amorphous InGaZnO₄ (a-InGaZnO₄), O atom (neighbours In at 2.10 Å (which has 5 O), In at 2.12 Å (5 O), In at 2.13 Å (5 O); 2.85 Å from the defect) at an O vacancy (charge +2; the missing O was bonded to 1 In, 1 Ga and 1 Zn; nearest metals Zn at 2.3 Å, In at 2.6 Å, Ga at 2.7 Å, Zn at 3.2 Å and In at 3.4 Å), smeared by 1 eV, energy axis anchored to the peak position measured for ZnO | r²SCAN with half a core hole (remark: not checked against measurements; a learned potential made the glass) | O K-edge XANES peak height (absolute cross section, peak 1 of 3): 1.43 Mb | X-ray absorption cross-section σ at the 2nd of 3 O K-edge peaks: 0.61 Mb | maximum cross-section of the 3rd of 3 peaks in the O K-edge absorption spectrum: 0.58 Mb